MgHg4Te5 in R3m was studied in HISS, where its calculated lowest direct bandgap equals 0.549 eV. A (100)-oriented surface of iridium monoboride in P4/nmm (8.5 Å film) was studied in DFT (PBEsol), where its calculated VBM–CBM gap equals 0.00 eV. Within DFT (PBEsol), a (11-20)-oriented surface of MoPd3 in R-3m (11.0 Å film) is found to have a DOS within ~0.2 eV of E_F of 1.000 states/eV per atom. Within HSE06 hybrid DFT, a (10-10)-oriented surface of Ba2TiMnSe6 in P-3m1 (12.0 Å film) (remark: not the ground state) is found to have a maximum spin magnetic moment on a single atom of 3.504 Bohr magnetons.